Computed values

| crystal | space group | case | functional | remark | result | experimental value |
|---|---|---|---|---|---|---|
| NaLiNb2Se4 | P-3m1, trigonal | neutral native niobium interstitial, supercell size: 32 atoms, reference: pure elements | r2SCAN | - | formation energy E_f 4.26 eV | - |
| BaSrMg2Bi4 | I4mm, tetragonal | (100) slab, 11.6 Å thick film | SOGGA | doubtful: it includes the strain energy of another functional's geometry | specific surface energy 0.69 J/m^2 | - |
| SnGe4SiN8 | I-4, tetragonal | - | r2SCAN0 | - | theoretical max. energy gap near EF 4.475 eV; theoretical electronic gap between occupied and empty levels 4.475 eV | - |
| CuAlF6 | R-3, rhombohedral | neutral copper vacancy, 32 atoms per supercell | r2SCAN | - | net spin magnetic moment per cell 9 μ_B; largest local magnetic moment (spin contribution) 1.198 μ_B | - |
| YSc2In2N5 | I4/mmm, tetragonal | (110) slab, 9.3 Å thick film | vdW-DF3-opt2 | - | IP 4.05 eV | - |
| strontium oxyorthosilicate | P4/ncc, tetragonal | - | vdW-DF-cx | doubtful: it includes the strain energy of another functional's geometry | E_f -3.32 eV atom⁻¹ | - |
| In5As3Sb2 | C2/m, monoclinic | neutral interstitial hydrogen, 30 atoms per supercell | MVS | - | DOS within ~0.4 eV of EF 0.386 states/eV per atom | - |
| ilmenite NiTiO3 | R-3 | (11-20) surface, 5.0 Å film | HISS | not the ground state | IP 8.10 eV | - |
| MgFeRhPt | F-43m, cubic | neutral magnesium vacancy, supercell size: 32 atoms, reference: pure elements | PBEsol | - | formation energy E_f 2.10 eV | - |
| Pt2Al3 | P-3m1, trigonal | substitutional lithium on the platinum site, 1/12 substitution | r2SCAN | - | DOS within ~0.4 eV of EF 0.190 states/eV per atom | - |
| Mg2SeTe | P3m1, trigonal | (11-20) slab, 8.8 Å thick film | HSE06 | - | theoretical Eg 3.41 eV | - |
| diarsenic triselenide | C2/m, monoclinic | 2D sheet, 1-layer | HSE06@PBE | - | theoretical Eg 1.19 eV | bulk As2Se3 (amorphous): optical gap = 1.76 eV (300 K, liquid quenched) |
| Sr3AsSb | Pmmn, orthorhombic | (100) slab, 9.5 Å thick film | HSE06 | - | theoretical Eg 0.84 eV | - |
| zirconium disulphide | R-3m, rhombohedral | - | HSE06+D3 | - | unit-cell parameter a 3.662 Å; c-axis length 36.40 Å; crystal density 3.661 g/cm³; mean NN distance 2.556 Å; mean layer spacing 6.067 Å | ZrS2 (C6 (CdI2 type), P-3m1): density = 3.87 g/cm³ (298 K) |
| Mo6Ni7 | R-3m, rhombohedral | (10-11) slab, 4.0 Å thick film | HSEsol | doubtful: it includes the strain energy of another functional's geometry | specific surface energy 2.91 J/m^2 | - |
| Pt2SnBi | P-6m2, hexagonal | (11-20) slab, 6.4 Å thick film | AM05 | doubtful: it includes the strain energy of another functional's geometry | specific surface energy 1.04 J/m^2 | - |
| HfTi2VO8 | Immm, orthorhombic | (001) slab, 9.9 Å thick film | PBEsol | - | vacuum work function 5.41 eV | - |
| MgZnSnO4 | Cm, monoclinic | - | optB88-vdW | doubtful | theoretical max. energy gap near EF 0.800 eV | - |
| K2AgVSe4 | Fddd, orthorhombic | (100) slab, 7.3 Å thick film | HSE06 | - | largest local magnetic moment (spin contribution) 2.353 μ_B | - |
| Fe11Si5 | Pm-3m, cubic | substitutional gold on the silicon site (site 2 of 3), 1/10 substitution | r2SCAN+rVV10 | - | DOS within ~0.4 eV of EF 0.700 states/eV per atom; largest local magnetic moment (spin contribution) 2.764 μ_B | - |
| H3CdSI3 | P1 | sheet, 4 layers | r2SCAN+D3(BJ) | - | cleavage energy 0.18 J/m^2 | - |
| Hf2Ta3Nb3C8 | C2/m, monoclinic | - | r2SCAN+SOC | doubtful: it includes the strain energy of another functional's geometry | E_f -0.84 eV atom⁻¹ | - |
| YScInN3 | C2, monoclinic | substitutional lead on the indium site (site 1 of 2), 1/6 substitution | OFR2 | doubtful: it includes the strain energy of another functional's geometry | ΔE_sub 2.16 eV | - |
| KLi2SbSe4 | I-42m, tetragonal | (100) slab, 7.0 Å thick film | r2SCAN | - | E_vac − E_CBM 4.03 eV | - |
| MgZn7SSe7 | Cm, monoclinic | neutral selenium vacancy (site 5 of 5), 32 atoms per supercell | HSE06 | - | theoretical max. energy gap near EF 2.634 eV; theoretical electronic gap between occupied and empty levels 2.634 eV | - |
| GaGeS3 | P-31m, trigonal | - | LDA | - | theoretical Eg 1.06 eV | - |
| CsCo2P2 | I4/mmm, tetragonal | - | OFR2 | - | theoretical Eg 0.00 eV | - |
| CdSn5Se6 | C2/m, monoclinic | - | HSE06 | - | theoretical Eg 0.37 eV | - |
| enargite (Cu3AsS4) | - | substitutional tellurium on the sulfur site (site 2 of 3), 1/16 substitution | r2SCAN+rVV10 | - | ΔE_sub 1.14 eV | - |
| BaPbI | - | neutral lead vacancy in a sheet, supercell size: 24 atoms, reference: pure elements | SOGGA | doubtful: it includes the strain energy of another functional's geometry | formation energy E_f 1.16 eV | - |
| Bi4Se3 | C2/m | - | rev-vdW-DF2 | - | unit-cell parameter a 7.438 Å; unit cell dimension b 4.306 Å; c-axis length 13.64 Å; crystal density 8.297 g/cm³; mean NN distance 2.975 Å; mean nearest-neighbour (NN) distance of selenium for a coordination number of 3 2.976 Å | - |
| AlB3N2P2 | Cm, monoclinic | 2D sheet, 2 layers thick | LDA | doubtful | E_vac − E_CBM 4.07 eV | - |